PBEsol ΔSCF on r2SCAN+rVV10 geometries run on clean (010) face of orthorhombic NiSi (Pnma, shortest axis b), C atom (bonded to 2 H, C and Ga, and to Ni of the surface) of intact adsorbed GaEt3, coverage 0.89 × 10¹⁴ cm⁻² (remark: not checked against measurements; the thin slab distorts; the surface is metastable, as it has a lower form; partly dissociated, with a bond stretched by over 18%; at best metastable, as a reacted form is lower) finished: core-level C 1s binding-energy shift (relative to C bonded to 2 H, C and Ga in gaseous GaEt3, after adding the adsorbate-free surface's work function) = -1.26 eV
rev-vdW-DF2 run on SiH₂N(CH₃)₂/W(110) adsorption system finished: sum of net atomic Bader charges over the adsorbate = -0.43 e, adsorbate-induced work function change, one adsorbate per 1.14 nm² = -0.65 eV, highest harmonic vibrational frequency of the adsorbate = 2984 1/cm
transition-state theory on PBEsol with r2SCAN+rVV10's prefactor run on single P atom adsorbed on clean InP(110) (remark: the same calculation in r2SCAN+rVV10 missed its lab check on barriers) finished: jump rate per path in the next-easiest direction after the easiest at 25 °C = 0.034 s⁻¹, jump rate per path in the next-easiest direction after the easiest at 100 °C = 28 s⁻¹, jump rate per path in the next-easiest direction after the easiest at 250 °C = 58000 s⁻¹, jump rate per path in the next-easiest direction after the easiest at 400 °C = 4e+06 s⁻¹
HSE06 on r2SCAN geometries run on amorphous mixed oxide of indium, gallium and zinc in the atomic proportions 2:1:3, O atom (neighbours Ga at 1.86 Å (which has 4 O), Zn at 2.11 Å (4 O), Zn at 2.13 Å (4 O), In at 2.19 Å (5 O); 2.4 Å from the defect) at an O vacancy holding one H (charge +1; as H on metal; the missing O was bonded to 2 In, 1 Ga and 1 Zn; nearest metals In at 2.1 Å, In at 2.3 Å, Ga at 2.3 Å, Zn at 3.0 Å and Zn at 3.4 Å) (remark: such values missed their lab check; a learned potential made the glass) finished: C_Q (e²qQ/h) of ¹⁷O = -2.06 MHz, η (EFG) = 0.47
DFT-PBEsol run on α-cristobalite SiO2(101) with 4.9 single silanols per nm², band of the bend of OH bonded to Si (the higher in wavenumber of 2 such; one mode per cell) at the reacting site after the step O-SiH3* + H2O → O-SiH2(OH)* + H2 (earlier: SiH3(NiPr2) binds at O-H and loses NiPr2 as HNiPr2), 1.6 nm² cell (remark: such values missed their lab check in r2SCAN+rVV10; the product may have lower forms) finished: ν̃_harm = 1122 1/cm
B3LYP-D4/C-PCM with no outer waters run on uncharged aqueous species [VF₂(H₂O)₄], quartet state, octahedral geometry finished: highest harmonic frequency = 3830 1/cm
r2SCAN-D4/SMD//B3LYP-D4 run on the aqueous cleavage of the Si-O bond of SiF3-OAs(OH)2 (a cluster model of arsenic-doped oxide) by HF with H3O⁺, 3 further explicit waters, etchant at 1 mol/L, its parts already together, an alternative to the lowest path found, associative path (remark: this method missed its lab check) finished: overall free-energy barrier ΔG‡ (25 °C, largest climb from the reactants or any earlier minimum) = 27.9 kJ mol⁻¹
r2SCAN+rVV10 run on (100)-oriented β-ZrF₄ surface, top Zr atom (originally bonded to 6 F) carrying 2 acac (the surface has 2 F fewer), surface unit cell of 1.54 nm² (remark: crowded by its periodic images) finished: Bader charge q of the zirconium atom = 2.87 e, total ligand charge by Bader partitioning = -1.10 e, displacement of the Zr atom toward the vacuum = -0.02 Å, bond length from the Zr atom to its nearest bonded surface atom = 2.08 Å, no. of Zr-surface bonds left = 5
scalar-relativistic r2SCAN run on an isolated pair of neutral Ne and S atoms, lowest electronic state found, spin-unrestricted finished: expectation value of the total spin-squared operator S² at r = 0.8 Å = 0.00, expectation value of the total spin-squared operator S² at r = 0.9 Å = 0.00, expectation value of the total spin-squared operator S² at r = 1 Å = 0.00, expectation value of the total spin-squared operator S² at r = 1.1 Å = 0.00, expectation value of the total spin-squared operator S² at r = 1.2 Å = 0.00, expectation value of the total spin-squared operator S² at r = 1.3 Å = 0.00
ωB97M-V/SMD//B3LYP-D4 with 12 explicit outer waters run on conversion of aqueous [Cu(H₂O)₆]²⁺ to [Cu(CH₃O₃S)(H₂O)₅]⁺ by uptake of CH₃O₃S⁻ and loss of H₂O, ligand, in any protonation state: methanesulfonate (remark: this method missed its lab check; the method's mean absolute error on like measurements is 1.8 log units) finished: log K for binding at 25 °C = 2.8, ΔrG° at 25 °C = -16.0 kJ mol⁻¹
ωB97M-V//ωB97X-D3(BJ) run on the gas-phase dissociative ionization e⁻ + CMe4 → tBu⁺ + CH3 + 2 e⁻, parent molecule: neopentane finished: Eth (thermochemical, 0 K) = 10.28 eV
r2SCAN+rVV10//rev-vdW-DF2 run on Co/Si-terminated CoSi₂(110) with adsorbed CH₃CHCH₂ (remark: the same calculation in rev-vdW-DF2 missed its lab check on binding energies) finished: harmonic free energy of adsorption at 10 Pa and 200 °C = -0.17 eV, harmonic free energy of adsorption at 10 Pa and 300 °C = 0.10 eV, harmonic free energy of adsorption at 10 Pa and 400 °C = 0.38 eV
DFT-PBEsol run on Pca21-phase HfO₂ with silicon on 6.25% of its cation sites and charge-uncompensated vacancies on 1.56% of its O sites, stress-free, one SQS (Hf₃₀Si₂O₆₃), homogeneous switching, polar layers become spacers and spacers become polar (remark: not checked against measurements; another path to the same state is lower) finished: ferroelectric switching barrier = 63.5 meV per formula unit
ωB97X-D3(BJ) run on gaseous RuCp2⁺, doublet, cation of: bis(cyclopentadienyl)ruthenium finished: minimum center–ligand bond length r(Ru–C) = 2.173 Å, longest centre–ligand distance r_max(Ru–C) = 2.259 Å, θ(Cp-Ru-Cp) = 179 degrees
DFT-r2SCAN run on BaMgGe (space group P4/nmm), r²SCAN geometry (remark: its Fermi surface is small, so slight doping could change this greatly) finished: resistivity–mean free path product for transport along a, constant-λ approximation = 135 ×10⁻¹⁶ Ω m², ρ₀λ product along c (constant mean free path approximation) = 306 ×10⁻¹⁶ Ω m², resistivity scaling figure of merit ρλ (constant-λ approximation, from orientation-averaged σ) = 166 ×10⁻¹⁶ Ω m²
DFT-PBEsol run on perovskite SrTiO3 with 1 Zn for Sr in 8 formula units, stress-free, space group Amm2, pseudocubic axes a ≤ b ≤ c, single domain at 0 K and fixed strain (remark: the same calculation in r2SCAN+rVV10 missed its lab check; the cell is polar, so this may be a frozen ferroelectric's response; omits the quantum motion that keeps real SrTiO3 non-polar) finished: directionally averaged static relative permittivity εr = 109, zero-frequency relative permittivity along a = 230, static κ along the b axis = 48.3, static permittivity εc = 48.3
rev-vdW-DF2//r2SCAN+rVV10 run on NH₂/NH-terminated amorphous Si₃N₄ (4.3 NH₂/nm², 4.3 NH/nm²), reaction N-H* + Mo(NtBu)2(NMe2)2 → N-Mo(NtBu)2(NMe2)* + HNMe2 (Mo(NtBu)2(NMe2)2 = bis(tert-butylimido)bis(dimethylamido)molybdenum) at a full inhibitor layer of acetylacetone (enol) (bound by Hacac + NH2* → C5H7O2* + NH3; 3.4 per nm²), 1.16 nm² surface unit cell (remark: not checked against measurements; from a constrained structure, not a true saddle; its edge-sharing tetrahedra may be unusually reactive; one patch of a glass that a learned potential made; the slab has a lower form) finished: ΔE‡ relative to the separated reactants = 6.81 eV, ΔE‡ shift of the TS level by the inhibitor (inhibited − uninhibited, best site on each) = 7.04 eV
DFT-PBEsol run on RhSi (space group P2₁3), silicon atoms randomly occupying rhodium lattice sites, defect-to-lattice-site ratio 6.2:100, corresponding to 12% of the rhodium positions (remark: the lattice partly rebuilt itself on relaxing; a cell changed shape, which a film might not allow; not fully relaxed) finished: typical dNN(Rh–Rh) = 2.85 Å, typical shortest Rh–Si distance for each Rh atom = 2.41 Å, typical dNN(Si–Si) = 2.64 Å
ωB97M-V//ωB97X-D3(BJ) run on gas-phase dissociation ReO2(OMe)⁻ → ReO2⁻ + OCH3 (remark: not checked against measurements) finished: energy change on dissociation at 0 K = 3.92 eV
r2SCAN+rVV10//PBE0-D3(BJ) run on gas-phase reaction SiCl3N(C(CH3)(NCH(CH3)2))(CH(CH3)2) → CH3CH(CH3)NC(CH3)NC(CH3)CH3 + SiHCl3 (remark: the same calculation in ωB97M-V missed its lab check on main-group barriers) finished: enthalpy of activation at 298 K for a single step = 197.9 kJ mol⁻¹
DFT-HSE06 run on nitrogen incorporated in place of oxygen in an amorphous oxide of In, Ga and Zn in the atomic ratio 5:1:3, O site, original bond lengths Ga–O 1.92 Å, Zn–O 2.14 Å, In–O 2.26 and 2.28 Å (remark: a learned potential made the glass; not checked against measurements, and a related check on crystals missed; one site in one model) finished: V_O filling energy per ½N₂ (charge 0 vacant, -1 occupied, εF at the CBM, negative if energy is released) = -0.53 eV, V_O filling energy per ½N₂ (charge +2 vacant, -1 occupied, εF at the CBM, negative if energy is released) = 0.02 eV
DFT-r2SCAN run on non-crystalline In₂O₃, O atom (bonded to 4 In; 3.98 Å from the defect) at an O vacancy (charge +2; the missing O was bonded to 3 In; nearest metals In at 2.5 Å, In at 2.7 Å, In at 2.8 Å, In at 2.9 Å and In at 3.6 Å) (remark: such values missed their lab check; a learned potential made the glass) finished: C_Q (e²qQ/h) of ¹⁷O = 1.82 MHz, η (EFG) = 0.46
PBE0-D3(BJ)//ωB97X-D3(BJ) run on polar dissociation of an isolated Fe(CO)₂(NO)₂ molecule to Fe(CO)₂(NO)⁺ and NO⁻ by electron impact (remark: not checked against measurements) finished: Eth (thermochemical, 0 K) = 8.93 eV
r2SCAN on HSE06 geometries run on zinc-blende SiC, defect pair of a C vacancy and a C vacancy, 3C polytype, charge +1, spin 1/2, about Cs symmetry, nucleus: Si with 4 C at 1.88 to 1.92 Å, 3.1 Å from the atom with the most spin, mean of 2 alike (remark: the isotropic part lacks core polarization) finished: ²⁹Si isotropic hyperfine coupling constant = -8.63 MHz, silicon-29 dipolar hyperfine coupling constant (A∥ − A_iso)/2 = -0.84 MHz
PBE0-D3(BJ)//ωB97X-D3(BJ) run on WOBr₂⁻ formation by electron attachment to gas-phase WOBr₃ with loss of a neutral bromine atom (remark: not checked against measurements) finished: Eth (thermochemical, 0 K) = 1.33 eV
rev-vdW-DF2 run on H atom transfer from adsorbed SiH₃OCH₃ to the Si-terminated TaSi₂(101̄2) surface, leaving SiH₂OCH₃* finished: d(Si–H) at the transition state for the bond being cleaved = 2.08 Å, transition-state imaginary-mode wavenumber with immobile slab atoms, sign dropped = 515 1/cm, transition-state net Bader charge of the adsorbate = -0.91 e, zero-point energy contribution to the forward activation barrier = -0.03 eV
r2SCAN-D4//ωB97X-D3(BJ) run on dissociative ionization of gaseous S(NH₂)₂ to H₂NS⁺ + NH₂ + 2e⁻ by electron impact (remark: not checked against measurements) finished: Eth (thermochemical, 0 K) = 11.25 eV
DFT-r2SCAN run on TiSi₂ (space group Fddd), decohesion between adjacent (110) planes, C54 crystal structure, unit cell chosen so that b0 < a0 < c0 (remark: this method missed its lab check; r2SCAN probably overstates the clean faces' magnetism; leaves out plastic flow and lattice trapping) finished: lowest mode-I Griffith critical stress intensity KG among all crack-front directions = 1.05 MPa m^0.5, highest mode-I Griffith critical stress intensity KG among all crack-front directions = 1.08 MPa m^0.5
r2SCAN+rVV10 run on a shorted capacitor of polar (Pca21) ZrO2 (111) between V-ended VN(111) electrodes, 6 cation planes thick, rock-salt VN strained to fit the film, abrupt single-domain model, polarization counted from cubic fluorite (remark: not checked against measurements; the electrode is strained by up to 6.5%; an electrode reconstructed; the film became distorted at an interface) finished: out-of-plane internal field E_int in the film (positive if parallel to the polarization) = 2.1 MV/cm
harmonic transition-state theory on optB88-vdW//rev-vdW-DF2 run on dissociation of adsorbed CH₂NH₂ into adsorbed CHNH₂ and H on Ru(101̄5) (remark: the same calculation in rev-vdW-DF2 missed its lab check on barriers) finished: log10 of the forward rate coefficient in s⁻¹ at 200 °C = 6.5, log10 of the forward rate coefficient in s⁻¹ at 300 °C = 7.6, log10 of the forward rate coefficient in s⁻¹ at 400 °C = 8.4, log10 of the reverse rate coefficient in s⁻¹ per surface site at 300 °C, for unit coverages of the reacting species = 7.1
HISS run on interstitial H near the interface of Al2O3 on GaN(0001), 3.7 Å into the amorphous Al2O3 from interface 1, the Ga face, (0001), of GaN against Al2O3, bonded to 1 O at charge +1, bonded to 1 Al at charge -1 (remark: one site in one model; its depth differs with its charge; the same calculation in HSE06 missed its lab check) finished: defect transition level (+1/-1) above EV of GaN = 3.25 eV
harmonic transition-state theory on optB88-vdW//rev-vdW-DF2 run on elementary step CH₂C(O)CHC(CH)O* + O* → CH₂C(O)CHC(C)O* + OH* on Rh(211) (remark: the same calculation in rev-vdW-DF2 missed its lab check on barriers) finished: log₁₀(k1/s⁻¹), forward step, per site with θ = 1 for each adsorbed reactant, T = 200 °C = -1.3, log₁₀(k1/s⁻¹), forward step, per site with θ = 1 for each adsorbed reactant, T = 300 °C = 1.2, log₁₀(k1/s⁻¹), forward step, per site with θ = 1 for each adsorbed reactant, T = 400 °C = 3.0, log10 of the reverse rate coefficient in s⁻¹ per surface site at 300 °C, for unit coverages of the reacting species = -2.0